Computed values

r2SCAN+rVV10//rev-vdW-DF2 run on Hf(NH)F₃* → HfF₃* + NH* on Hf/N-terminated HfN(100) (remark: the same calculation in rev-vdW-DF2 missed its lab check) finished: E_a from the adsorbed reactant = 2.47 eV
rev-vdW-DF2 run on elementary step AlH(CH₃)₂* → Al(CH₃)₂* + H* on Al₃Sc(111) (Al/Sc termination, CH₃ precoverage 8.6 nm⁻²), periodic surface cell of 1.16 square nanometres (remark: this method missed its lab check on clean surfaces' barriers) finished: E_a from the adsorbed reactant = 0.96 eV, E_a of the reverse step, with the products adsorbed apart as the reference = 0.93 eV, energy of the activated complex relative to the reactant in the gas phase = 0.38 eV
rev-vdW-DF2 run on reaction IrCp(CO)2* → Ir(CO)2* + (Cp)* on Ir(111) precovered with 1.2 (Cp) per nm², periodic surface cell of 1.61 square nanometres (remark: this method missed its lab check on clean surfaces' barriers; an adsorbate's ring lies on the surface, and has nearly left its metal) finished: E_a from the adsorbed reactant = 0.51 eV
RPBE//rev-vdW-DF2 run on reaction HMe-amd* → Me-amd* + H* on Ni/Si-terminated NiSi(010) (axes b < a < c), HMe-amd: N,N'-dimethylacetamidine, Me-amd: N,N'-dimethylacetamidinate finished: E_a from the adsorbed reactant = 0.80 eV, energy of the activated complex relative to the reactant in the gas phase = 0.05 eV
r2SCAN+rVV10//rev-vdW-DF2 run on elementary step *CH₃CH₂OH → *CH₂CH₂OH + *H on Rh(111) in the presence of 1.9 adsorbed MeCp per nm², periodic surface cell of 1.57 square nanometres (remark: the same calculation in rev-vdW-DF2 missed its lab check on clean surfaces' barriers; the slab's lower magnetic state isn't used) finished: E_a from the adsorbed reactant = 0.68 eV, E_a of the reverse step, with the products adsorbed apart as the reference = 0.78 eV
RPBE//rev-vdW-DF2 run on Mo(CH₂CHCHCH₂)₃* → Mo(CH₂CHCHCH₂)₂(CH₂CHCCH₂)* + H* on Mo(110) precovered with 9.1 NH/nm², periodic surface cell of 1.75 square nanometres (remark: an adsorbed state may be short-lived; the layer has a lower arrangement that the search missed; the reactant is unbound in this method, so this means little) finished: E_a from the adsorbed reactant = 0.80 eV
r2SCAN+rVV10//rev-vdW-DF2 run on SiH₂I₂* dissociation into SiH₂I* and I* on the Si-terminated (112) surface of tetragonal MoSi₂ with 8.1 preadsorbed Cl atoms per nm², periodic surface cell of 1.24 square nanometres (remark: the same calculation in rev-vdW-DF2 missed its lab check on clean surfaces' barriers; the surface itself rearranges; the layer has a lower arrangement that the search missed; the layer rearranges into a higher form than its reference, and a lower one may exist; may include a further rebuilding of the surface; the barrier may be too low, as DFT didn't follow the whole path) finished: E_a from the adsorbed reactant = 2.43 eV
r2SCAN+rVV10//rev-vdW-DF2 run on the reaction SiClF3* → SiClF2* + F* on Si-terminated HfSi(210) (axes b < c < a) (remark: the same calculation in rev-vdW-DF2 missed its lab check; DFT didn't follow the whole path) finished: E_a from the adsorbed reactant = 0.28 eV, energy of the activated complex relative to the reactant in the gas phase = -0.27 eV
RPBE//rev-vdW-DF2 run on reaction Cu(hfac)(cod)* → Cu(hfac)* + cod* on Al-terminated θ-CuAl2(001) precovered with 13.7 H per nm², 1.83 nm² cell, cod: 1,5-cyclooctadiene, hfac: hexafluoroacetylacetonate (remark: the surface itself rearranges; the layer rearranges into a higher form than its reference, and a lower one may exist; an adsorbed state may be short-lived; it may split as it lands; the barrier may be too high, as the path starts above the reactants' lowest state; may include a further rebuilding of the surface; the path may rise further; only an estimate, as no saddle converged; further bonds break past the saddle) finished: E_a from the adsorbed reactant = 1.06 eV
optB88-vdW//rev-vdW-DF2 run on surface step CH₂CHCH₂* → CH₂CHCH* + H* on the Si-terminated (011) facet of MnP-structured RhSi (axis convention b < a < c) at 10.1 Si/nm² precoverage, periodic surface cell of 1.58 square nanometres (remark: the same calculation in rev-vdW-DF2 missed its lab check on clean surfaces' barriers; the surface itself rearranges; an adsorbed state may be short-lived; the search may have missed a lower arrangement of the layer) finished: E_a from the adsorbed reactant = 1.79 eV
optB88-vdW//rev-vdW-DF2 run on Ta(CH₃)* dissociation to Ta(CH₂)* + H* over ε-TaN(10-11) with N termination (remark: the same calculation in rev-vdW-DF2 missed its lab check) finished: E_a from the adsorbed reactant = 0.46 eV
rev-vdW-DF2 run on surface reaction Al(C₂H₅)₃F* → Al(C₂H₅)₂F* + C₂H₅* over Al-terminated D0_23-ZrAl₃(110) (remark: this method missed its lab check) finished: E_a from the adsorbed reactant = 0.54 eV
rev-vdW-DF2 run on the reaction Rh(CH2CHCH2)(CO)2* → Rh(CH2CHCH2)(CO)* + CO* on Al/Rh-terminated RhAl(110) precovered with 4.0 Al(CH3) per nm², 1.01 nm² cell (remark: this method missed its lab check on clean surfaces' barriers; an adsorbed state may be short-lived) finished: E_a from the adsorbed reactant = 0.09 eV
optB88-vdW//rev-vdW-DF2 run on CH₃CH₂I* → C₂H₅* + I* on ethylbenzene-precovered Ru(0001) (1.3 molecules/nm²), 1.59 nm² cell, PhEt: ethylbenzene (remark: the same calculation in rev-vdW-DF2 missed its lab check on clean surfaces' barriers) finished: E_a from the adsorbed reactant = 0.39 eV, E_a of the reverse step, with the products adsorbed apart as the reference = 1.75 eV
RPBE//rev-vdW-DF2 run on bond scission in Ti(CH₃)Cl₃* yielding Ti(CH₃)Cl₂* + Cl* on Al-terminated Al₃Ti(110) after adsorption of an additional 17.1 Al atoms nm⁻², periodic surface cell of 1.4 square nanometres (remark: DFT didn't follow the whole path; the reactant is unbound in this method, so this means little) finished: E_a from the adsorbed reactant = 0.39 eV
RPBE//rev-vdW-DF2 run on reaction Ru(chd)(CO)3* → Ru(CO)3* + chd* on Al/Ru-terminated RuAl(110), chd: 1,3-cyclohexadiene (remark: a lower path, on which other bonds change too, may exist; the barrier may be far too high, as the path may not begin at the reactant's lowest pose; DFT didn't follow the whole path) finished: E_a from the adsorbed reactant = 1.79 eV, energy of the activated complex relative to the reactant in the gas phase = 0.45 eV
optB88-vdW//rev-vdW-DF2 run on cyclo[CH₂CH₂CH₂CHCH](a) → cyclo[CH₂CH₂CHCHCH](a) + H(a) step on a Ni₂Al₃(10-11) slab with Al termination (remark: the same calculation in rev-vdW-DF2 missed its lab check) finished: E_a from the adsorbed reactant = 0.98 eV, energy of the activated complex relative to the reactant in the gas phase = -0.74 eV
optB88-vdW//rev-vdW-DF2 run on reaction Me-amd* → CH3CNCH3* + CH3N* on Sc/Si-terminated ScSi(010) (axes c < a < b), Me-amd: N,N'-dimethylacetamidinate (remark: the same calculation in rev-vdW-DF2 missed its lab check; the surface itself rearranges; the barrier may be too low, as DFT didn't follow the whole path) finished: E_a from the adsorbed reactant = 1.56 eV
optB88-vdW//rev-vdW-DF2 run on NH₂NH(ads) → NH₂N(ads) + H(ads) on the Pt(111) surface (remark: the same calculation in rev-vdW-DF2 missed its lab check) finished: E_a from the adsorbed reactant = 1.35 eV
RPBE//rev-vdW-DF2 run on SiCl₄(ads) → SiCl₃(ads) + Cl(ads) on Si-terminated CoSi₂(111), acac-precovered at 3.4 nm⁻², 1.49 nm² cell, acac: acetylacetonate (remark: the surface itself rearranges; the layer rearranges into a lower form than its reference; the layer has a lower arrangement that the search missed; the barrier may be too high, as the path starts above the reactants' lowest state; counts from the reactant's rearranged layer; the top may be too high, as its layer is in a higher form than the reactant's; the barrier may be too low, as DFT didn't follow the whole path; the reactant is unbound in this method, so this means little) finished: E_a from the adsorbed reactant = 1.90 eV
optB88-vdW//rev-vdW-DF2 run on CH₂CHNCH₂* → CH₂CHNCH* + H* on the Al-terminated NiAl(100) surface (remark: the same calculation in rev-vdW-DF2 missed its lab check) finished: E_a from the adsorbed reactant = 0.99 eV, energy of the activated complex relative to the reactant in the gas phase = -2.46 eV
r2SCAN+rVV10//rev-vdW-DF2 run on reaction Cu(CH₃N(CH₃)CH₂C(CH₃)O)* → Cu* + CH₃N(CH₃)CH₂C(CH₃)O* on Al/Cu-terminated η2-CuAl(001) (axes b < c < a) (remark: the same calculation in rev-vdW-DF2 missed its lab check; the saddle has no imaginary mode on a rigid slab) finished: E_a from the adsorbed reactant = 0.78 eV
r2SCAN+rVV10//rev-vdW-DF2 run on the reaction C2H5* → CH3CH* + H* on Si/Ti-terminated C54-TiSi2(131) (axes a < b < c) (remark: the same calculation in rev-vdW-DF2 missed its lab check) finished: E_a from the adsorbed reactant = 0.77 eV
rev-vdW-DF2 run on the reaction Ti(CH3)Cl3* → Ti(CH3)Cl2* + Cl* on N/Ti-terminated TiN(100) (remark: this method missed its lab check) finished: E_a from the adsorbed reactant = 1.08 eV, energy of the activated complex relative to the reactant in the gas phase = -2.37 eV